DFT results

Crystal, Symmetry, Case, Theory, Remark, Result
monoclinic zirconia, "P21/c, monoclinic", "carbon–germanium complex (C_O–Ge_Zr), charge -1, spin 1/2, on the O site with 4 Zr at a mean 2.21 Å, about C1 symmetry, nucleus: O with 3 Zr at 2.05 to 2.17 Å, 3.09 Å from the atom with the most spin", HSE06 hybrid DFT, this charge is never the stable one, smallest-magnitude principal value of the ¹⁷O hyperfine tensor -3.22 MHz; intermediate-magnitude principal value of the ¹⁷O hyperfine tensor -3.30 MHz; largest-magnitude principal value of the ¹⁷O hyperfine tensor -13.1 MHz; core contribution to the ¹⁷O Fermi contact term 2.53 MHz
model of the nitrided Si(001)–SiO2 interface, -, O atom (bonded to 1 P at 1.63 Å and 1 Si at 1.64 Å with an angle of 135°; bonded to the added P; 5.6 Å into the amorphous SiO2 from the other interface) at a Si dangling bond (backed by three O) with P in place of the Si (charge 0; 5.9 Å into the amorphous SiO2 from the interface) in a stack, HSE06 ΔSCF, atoms' shifts narrowly missed their lab check; one small model of the interface, EB − ⟨EB⟩ for O 1s (average taken inside the amorphous SiO2 without the defect) 0.08 eV